reduced-density amorphous InGaZnO4 (ρ = 5.24 g cm⁻³), O atom (bonded to 1 In, 2 Ga and 1 Zn; 3.92 Å from the defect) at an O vacancy holding one H (charge -1; as H on metal; the missing O was bonded to 2 In and 2 Zn; nearest metals In at 1.5 Å, In at 2.1 Å, Zn at 2.5 Å, Zn at 2.6 Å and Ga at 3.9 Å) by r²SCAN (remark: such values missed their lab check; a learned potential made the glass; metals trap two of the electrons, and in HSE06 such forms are almost never as stable as charge +1) -> ¹⁷O C_Q 2.73 MHz, quadrupole asymmetry parameter η 0.76